First-principles data

Ge(111), with one H on each top Ge atom, etch step (*Ge)SiHF2 → *GeH + SiF2(g) (SiF2 leaving), 1.25 nm² cell
functional: HSE06-D3(BJ)//r²SCAN+rVV10 with a CCSD(T) cluster correction
remark: r2SCAN+rVV10 missed its lab check on desorption
energy of reaction to form the isolated products: 1.84 eV

HfZrO₄ (Pc), N–Si complex (N_O–Si_Hf), polar orthorhombic, layer-by-layer Hf/Zr ordering on (001), defect charge 0, total spin 1/2, O site (nearest neighbors: 2 Hf + 1 Zr, avg. 2.11 Å), defect point group ≈ C1
functional: DD-PBE0 on HSE06 geometries
remark: this charge is never the stable one
total net spin on hafnium atoms: 0.00 electrons
total net spin on nitrogen atoms: 0.84 electrons
total net spin on oxygen atoms: 0.18 electrons
total net spin on silicon atoms: -0.01 electrons
total net spin on zirconium atoms: -0.01 electrons

amorphous multicomponent oxide with In, Ga and Zn cations in a mole ratio of 4:1:1, O atom (bonded to 3 In and 1 Zn; 3.40 Å from the defect) at an O vacancy with one H 3.5 Å away (charge -1; as H on metal; the missing O was bonded to 2 In and 1 Ga; the metals nearest to the vacant site are In at 1.7 Å, In at 1.8 Å, In at 2.1 Å, In at 3.0 Å and In at 3.6 Å)
functional: HSE06 on r²SCAN geometries
remark: such values missed their lab check; a learned potential made the glass; it may ionize in a larger cell; metals trap two of the electrons, and in HSE06 such forms are almost never as stable as charge +1
¹⁷O C_Q: 1.26 MHz

Ru (P6₃/mmc), freestanding 0.68 nm (112̄0) film, 5 atomic layers thick, top surface covered by an ordered fluorine overlayer at 5 atoms nm⁻², T = 300 K, current ∥ [0001]
functional: RPBE on rescaled r²SCAN geometries
remark: not checked against measurements; functionals differ widely on its moments
ballistic-limit G/W: 7.78 G₀/nm
area-normalized ballistic conductance: 0.881 ×10¹⁵ S/m²
per-area ballistic conductance ratio (G/A)/(G/A)_bulk: 0.534
σ/σ_bulk in the constant relaxation time approximation with τ = τ_bulk: 0.209
relative contribution of the majority spin channel to the total ballistic conductance: 53 %
G_bal/G_bal,clean along the same crystal direction: 0.655